At the r2SCAN level, the 193Ir Mössbauer spectrum of ZrIrIn in No. 62 shows an isomer shift against Ir metal (Ir) of 1.38 mm/s.